- stepped Ir(211) with one Ir atom at a depth of 2.2 Å replaced by Rh: BEEF-vdW on rescaled rev-vdW-DF2 geometries (remark: the same calculation in rev-vdW-DF2 missed its lab check on pure metals) substitution energy of Rh for Ir relative to bulk Rh and bulk Ir -0.11 eV, E_segr from a like site at 4.6 Å depth to this site (negative if exothermic) -0.06 eV
- a-InGaO (In:Ga = 1:1), O atom (bonded to 1 In and 2 Ga; 3.81 Å from the defect) at an O vacancy (charge +2; the missing O was bonded to 1 In and 2 Ga; nearest metals In at 2.2 Å, Ga at 2.4 Å, Ga at 2.8 Å, In at 2.9 Å and In at 3.4 Å): r²SCAN (remark: such values missed their lab check; a learned potential made the glass; includes a lasting rearrangement of the glass) electric quadrupole coupling constant C_Q of the O-17 nucleus -4.93 MHz, EFG asymmetry parameter η 0.64